DFT results

compound; symmetry; method; result
B2 SiRu; -; PET-OMat-S (machine-learned potential); "arithmetic mean of the Voigt and Reuss shear moduli 118.0 GPa; Hill Young's modulus E_H 305.6 GPa; elastic stiffness constant C11 493.6 GPa; elastic stiffness constant C12 126.3 GPa; elastic stiffness constant C44 87.07 GPa; Poisson's ratio (Hill) 0.295"
Mg5ZnSe6; C2/m, monoclinic; MACE-MPA-0 (machine-learned potential); "arithmetic mean of the Voigt and Reuss shear moduli 38.68 GPa; Hill Young's modulus E_H 96.30 GPa; Poisson's ratio (Hill) 0.245; isotropic aggregate V_P 5.077 km/s; isotropic aggregate V_S 2.951 km/s; Debye temperature (elastic) 355.7 K"
MnFe2NiB2; Cmm2; SevenNet-l3i5 (machine-learned potential); "arithmetic mean of the Voigt and Reuss shear moduli 101.0 GPa; Hill Young's modulus E_H 265.9 GPa; Poisson's ratio (Hill) 0.317; isotropic aggregate V_P 7.076 km/s; isotropic aggregate V_S 3.666 km/s; Debye temperature (elastic) 585.2 K"
Al4SbAs2P; P-42m; GFN1-xTB (tight binding); "arithmetic mean of the Voigt and Reuss shear moduli 22.74 GPa; Hill Young's modulus E_H 61.57 GPa; elastic stiffness constant C11 93.45 GPa; elastic stiffness constant C12 57.64 GPa; elastic stiffness constant C13 58.85 GPa; elastic stiffness constant C33 95.76 GPa"
K4SnP2; R-3m; PET-OMat-S (machine-learned potential); "arithmetic mean of the Voigt and Reuss shear moduli 7.38 GPa; Hill Young's modulus E_H 18.58 GPa; elastic stiffness constant C11 25.35 GPa; elastic stiffness constant C12 8.96 GPa; elastic stiffness constant C13 7.13 GPa; elastic stiffness constant C33 19.61 GPa"
Mn2NiCo; Pmm2, orthorhombic; MEAM (force field); "arithmetic mean of the Voigt and Reuss shear moduli 57.88 GPa; Hill Young's modulus E_H 155.6 GPa; Poisson's ratio (Hill) 0.344; isotropic aggregate V_P 5.466 km/s; isotropic aggregate V_S 2.667 km/s; Debye temperature (elastic) 394.0 K"
KSrBr3; P4/mbm, tetragonal; PET-OMAD-S (machine-learned potential); "arithmetic mean of the Voigt and Reuss shear moduli 7.44 GPa; Hill Young's modulus E_H 19.80 GPa; elastic stiffness constant C11 25.02 GPa; elastic stiffness constant C12 20.29 GPa; elastic stiffness constant C13 7.91 GPa; elastic stiffness constant C33 54.78 GPa"
KPdS6I; P312; MACE-MPA-0 (machine-learned potential); "arithmetic mean of the Voigt and Reuss shear moduli 3.72 GPa; Hill Young's modulus E_H 10.46 GPa; elastic stiffness constant C11 29.60 GPa; elastic stiffness constant C12 22.00 GPa; elastic stiffness constant C13 12.43 GPa; elastic stiffness constant C33 19.92 GPa"
Mg2PI; R3m, rhombohedral; PET-OMat-S+D3(BJ) (machine-learned potential); "arithmetic mean of the Voigt and Reuss shear moduli 9.31 GPa; Hill Young's modulus E_H 25.17 GPa; elastic stiffness constant C11 64.05 GPa; elastic stiffness constant C12 36.37 GPa; elastic stiffness constant C13 9.89 GPa; elastic stiffness constant C33 36.54 GPa"
ordered Sc0.5In0.5N; P4/mmm, tetragonal; PET-OMat-S+D3(BJ) (machine-learned potential); "arithmetic mean of the Voigt and Reuss shear moduli 118.5 GPa; Hill Young's modulus E_H 293.0 GPa; elastic stiffness constant C11 370.2 GPa; elastic stiffness constant C12 77.52 GPa; elastic stiffness constant C13 118.1 GPa; elastic stiffness constant C33 300.6 GPa"
ordered Sn0.5Si0.5C4; Cm, monoclinic; PET-OMat-S (machine-learned potential); "arithmetic mean of the Voigt and Reuss shear moduli 205.3 GPa; Hill Young's modulus E_H 487.8 GPa"
Al2NP; P3m1, trigonal; PET-MAD-S 1.6 (machine-learned potential); "arithmetic mean of the Voigt and Reuss shear moduli 67.54 GPa; Hill Young's modulus E_H 171.2 GPa; elastic stiffness constant C11 202.6 GPa; elastic stiffness constant C12 70.98 GPa; elastic stiffness constant C13 73.49 GPa; elastic stiffness constant C33 275.1 GPa"